Calculated properties

formula; symmetry; method; result
monoclinic UBr₃Cl; C2/m, no. 12; r²SCAN+rVV10; "hole mass within layers 11 m_e; hole density of states mass 11 m_e; effective density of valence states at 300 K 9.2e+20 per cm³; distance to the next valence band of its spin 0.01 eV; distance to the valence top of the other spin 1.05 eV"
PdSiTe4; Cmc21; r²SCAN+rVV10; "electrons per atom (filled shells, Pd 4d) 9.1; band centre from the Fermi level (filled shells, Pd 4d) -4.28 eV; electrons per atom (filled shells, Si 3p) 2.5; electrons per atom (filled shells, Te 5s) 1.9; band centre from the Fermi level (filled shells, Te 5s) -11.94 eV; electrons per atom (filled shells, Te 5p) 4.1"
La2Cu4Zn3Ga; P-4m2; r²SCAN; "mean Bader charge (La) 1.51 e; mean Bader charge (Cu) -0.53 e; mean Bader charge (Zn) -0.21 e; mean Bader charge (Ga) -0.27 e"
rhombohedral UHTe₂; R3m, no. 160; r²SCAN+rVV10; volume 24.6 Å³/atom
tetragonal Ti₄MoC₄; I4/m, no. 87; r²SCAN; "quadrupole coupling size (Mo) 10.8 MHz; highest NQR line (Mo) 3.23 MHz; field gradient Vzz (C) -0.71 ×10²¹ V/m²; field gradient's asymmetry (C) 0.43"
tetragonal Ti₄VSiSb₂; I4/mcm, no. 140; r²SCAN; "mean Bader basin volume (Ti) 11.9 Å³; mean Bader basin volume (V) 13.3 Å³; mean Bader basin volume (Si) 19.9 Å³; mean Bader basin volume (Sb) 27.3 Å³"
tetragonal Cr₂Pu₃N₆; I4/mmm, no. 139; r²SCAN; "mean Bader basin volume (Cr) 7.9 Å³; mean Bader basin volume (Pu) 16.5 Å³; mean Bader basin volume (N) 11.5 Å³"
tetragonal Sc₂Rh₄Ir₂C; I4/mmm, no. 139; r²SCAN; "shear modulus 119 GPa; Young's modulus 307 GPa; Poisson ratio 0.29; density 11.9 g/cm³; hydrostatic bulk modulus 241 GPa; universal anisotropy index 0.15"